Calculated properties

amorphous silicon boron barium oxynitride (B/(Si+B+Ba) = 0.28, Ba/(Si+B+Ba) = 0.08, N/(N+O) = 0.35) by r²SCAN with HSE06's shift (remark: a learned potential made the glass) -> calculated Tauc-plot optical bandgap 5.31 eV, n(633 nm) 1.663
amorphous C50Si50 at 2.694 g/cm³ by r²SCAN+rVV10 (remark: a learned potential made the glass) -> E 261 GPa, average bond distance 1.935 Å, per-atom formation energy 0.203 eV atom⁻¹, pressure (−Tr(σ)/3) -12 GPa
amorphous Fe0.55W0.13B0.32 by r2SCAN meta-GGA (remark: a learned potential made the glass) -> mass density ρm 9.376 g/cm^3, average atomic coordination 11.7, average bond distance 2.442 Å, per-atom formation energy 0.0238 eV atom⁻¹
amorphous As24Ge5Sb5Se66 by r²SCAN with HSE06's shift (remark: a learned potential made the glass) -> n(1550 nm) 2.771
amorphous silicon lanthanum oxynitride (La/(Si+La) = 0.05, N/(N+O) = 0.16) by a learned potential -> ρ_mass 2.604 g/cm^3, total atom concentration 71.20 atoms/nm³, ⟨CN_cation⟩ 4.121
amorphous Ge0.44Sb0.14Te0.24Se0.18 by r²SCAN+rVV10 (remark: a learned potential made the glass) -> mass density ρm 5.357 g/cm^3, E 30.8 GPa, average atomic coordination 3.09, average bond distance 2.630 Å, per-atom formation energy 0.0180 eV atom⁻¹
amorphous Si0.43Al0.37Ca0.2O1.615 by r2SCAN meta-GGA (remark: a learned potential made the glass) -> static dielectric constant 7.51
amorphous In0.6Ge0.28Sn0.12O1.7 by r2SCAN meta-GGA (remark: a learned potential made the glass) -> static dielectric constant 14.0